Simulation summary

| crystal | symmetry | system | method | remark | result |
|---|---|---|---|---|---|
| Hf₃In₃Ti₂ | No. 193 | Mg_{In}, dopant: Mg, 8.33% | DFT-r2SCAN | - | N(E) within ~0.4 eV of EF 1.025 states/eV per atom |
| YCo2Si2 | I4/mmm | (100) surface, 11.5 Å film | SCAN+rVV10 | doubtful: it includes the strain energy of another functional's geometry | surface energy σ 2.6 J/m² |
| CaIr₂Sn₂ | No. 129 | neutral Sn_{Ir} (5-fold site), 30-atom cell, μi = μi(pure element) | r2SCAN+SOC | doubtful: it includes the strain energy of another functional's geometry | E_form 1.4 eV |
| S₄SbSc₄ | No. 12 | - | DFT-PBEsol | - | N(E) within ~0.4 eV of EF 0.318 states/eV per atom |
| CaAlSi | I41md | Ge substituting for Si, 1 in 10 | DFT-r2SCAN | - | N(E) within ~0.4 eV of EF 0.334 states/eV per atom |
| Pt4GeSi | P4/mmm | - | BEEF-vdW | - | N(E) within ~0.4 eV of EF 0.288 states/eV per atom |
| EuB3O6 | C2/c | neutral O vacancy (site 2 of 3), 40-atom cell, from the pure elements | DFT-PBEsol | - | E_form 1.6 eV |
| Nb₃Ta₂Zr | No. 123 | (110) facet, film 7.0 angstroms in thickness | DFT-r2SCAN | - | surface energy σ 2.1 J/m² |
| S₂Sc₃Se | No. 71 | (100) facet, film 7.4 angstroms in thickness | r2SCAN+SOC | - | N(E) within ~0.2 eV of EF 0.597 states/eV per atom |
| YZrGe | I4/mmm | Al substituting for Ge, 1 in 10 | r2SCAN+D3(BJ)+SOC | - | N(E) within ~0.4 eV of EF 0.969 states/eV per atom |
| In2GaSb3 | Imm2 | (010) surface, 13.5 Å film | DFT-r2SCAN | - | ionisation energy 4.6 eV |
| AlB2PAs2 | Imm2 | neutral B-on-As antisite, 30-atom cell, from the pure elements | DFT-HSE06 | doubtful: it includes the strain energy of another functional's geometry | E_form 3.5 eV |
| Cd3Zn3Se2Te4 | Pm | Cl substituting for Se (next to 4 Cd), 1 in 4 | DFT-r2SCAN | - | cell length a 7.581 Å; b 4.407 Å; unit cell dimension c 10.81 Å; ⟨dNN⟩ (dopant site, 4-fold coordination) 2.770 Å; ΔV_atom/V_atom 1.397 % |
| AsIrSb | No. 14 | (001) facet, film 11.7 angstroms in thickness | DFT (LDA) | doubtful: it includes the strain energy of another functional's geometry | surface energy σ 1.4 J/m² |
| Co₄Sb₁₂Sn | No. 204 | - | rMGGAC | - | N(E) within ~0.4 eV of EF 0.301 states/eV per atom |
| Zr3NbN4 | R-3m | (11-20) surface, 4.8 Å film | r2SCAN+rVV10 | - | N(E) within ~0.2 eV of EF 0.642 states/eV per atom |
| BiPb₃Pt | No. 136 | neutral V_{Pb} (4-fold site), 40 atoms/cell | DFT (LDA) | - | N(E) within ~0.4 eV of EF 0.457 states/eV per atom |
| Cu₂HfSe₂Te | No. 12 | (110) facet, film 3.8 angstroms in thickness | r2SCAN+rVV10 | - | electron affinity (EA) 4.4 eV |
| AsMgPd₂ | No. 63 | (100) facet, film 8.3 angstroms in thickness | DFT-r2SCAN | - | E_vac − EF 4.4 eV |
| InMg₂Nb | No. 123 | Zn_{In}, 1-in-8 replacement | SevenNet-0 (machine-learned potential) | - | substitution energy E_sub 0.2 eV |
| AlO₆Y₃ | No. 148 | - | HISS | - | calculated largest gap near EF 7.201 eV; calculated HOMO-LUMO energy gap ΔEHL 7.201 eV |
| RuCoNi2Al4 | P4/mmm | Ir substituting for Ru, 1 in 4 | DFT (LDA) | doubtful: it includes the strain energy of another functional's geometry | substitution energy E_sub -0.4 eV |
| Ag₃PdSr₂Zn₄ | No. 115 | - | r2SCAN+SOC | - | N(E) within ~0.4 eV of EF 0.451 states/eV per atom |
| GeLa₈Se₇ | No. 139 | P_{Se} (site 2 of 2), 1-in-14 replacement | DFT-r2SCAN | - | N(E) within ~0.4 eV of EF 0.505 states/eV per atom |
| NbPdTi₂ | No. 123 | (110) facet, film 9.0 angstroms in thickness | r2SCAN+SOC | - | N(E) within ~0.2 eV of EF 1.264 states/eV per atom |
| HfSe₂ | No. 166 | nanosheet, layer count 2 | SCAN+rVV10 | - | cleavage energy Ecl 0.2 J/m² |
| AlAsGaSb | No. 26 | (010) facet, film 7.2 angstroms in thickness | GLLB-SC | - | calculated Eg 0.9 eV |
| AlAs₄In₃ | No. 38 | - | DFT-r2SCAN | - | heat of formation -0.4 eV/atom |
| Au8Sn | I4/mmm | - | optB88-vdW | doubtful: it includes the strain energy of another functional's geometry | heat of formation 0.0 eV/atom |
| Al₃Fe₄Mn | No. 123 | Cd_{Al} (8-fold site), 1-in-12 replacement | DFT-PBEsol | - | highest spin moment of any atom 1.737 μB |
| BaIn₈Mg₄ | No. 12 | neutral In_{Mg} (site 1 of 2), 26-atom cell, μi = μi(pure element) | DFT-PBEsol | - | E_form 0.3 eV |
| Co₇Pd₃ | No. 187 | Fe_{Co} (site 3 of 4), dopant: Fe, 4.76% | DFT-r2SCAN | - | cell length a 2.608 Å; unit cell dimension c 20.76 Å; ⟨dNN⟩ (dopant site, 12-fold coordination) 2.630 Å; ΔV_atom/V_atom 0.508 % |